{"compound": "clean (0001) surface of cobalt", "system": "surface Co atom (bonded to 9 Co, and to F of the adsorbate; level with the adsorbate-free surface's top heavy atom; one of 6 alike) beside reacted SF4 (split into F2S (on Co) and 2 × F (on Co)), coverage 1.19 per nm²", "method": "r²SCAN on r²SCAN+rVV10 geometries", "remark": "other products may be lower", "Bader charge of Co (ground state) [e]": 0.20, "Bader charge of Co (with the core hole, counting its charge) [e]": 0.06, "local spin moment of Co (ground state) [μB]": 1.95, "local spin moment of Co (with the core hole) [μB]": 0.60}
{"compound": "AlSc", "space_group": "Pm-3m", "system": "Co dopant on a Sc site (Co_Sc)", "method": "r2SCAN", "Bader charge of Co [e]": -1.89, "magnetic moment of Co [μB]": 1.29, "relaxation volume [Å³]": -9.6, "shortest Co-Al distance [Å]": 2.56}